Calculations on the surface reaction between MoOCl3* and SiH3* giving MoOCl2* and SiH3Cl* on molybdenum (110) with optB88-vdW//rev-vdW-DF2 (remark: this method puts whole depositions too far uphill) yield a reaction energy (each species adsorbed separately) of 0.61 eV.
With rev-vdW-DF2, we obtain for decomposition of adsorbed RuCl(CO) to adsorbed RuCl and adsorbed CO on the Ru(0001) surface (remark: this method puts whole depositions too far uphill) a reaction energy (each species adsorbed separately) of 0.06 eV.